DFT results

In₃Al₃Se₂Te₄ (Cm), +1% biaxial strain in the (001) plane, other dimensions held / r2SCAN+D3(BJ) / E_strained − E_unstrained 1.141 meV per atom / ⟨σ∥⟩ (tension positive) 0.581 GPa